{"compound": "HfCrF6", "space_group": "I4/mmm", "method": "DFT-HSE06", "calculated band gap [eV]": 3.32}
{"compound": "GaCu2Mn", "space_group": "Fm-3m", "system": "started as I4/mmm", "method": "DFT-r2SCAN", "net magnetization [μ_B/atom]": 0.98}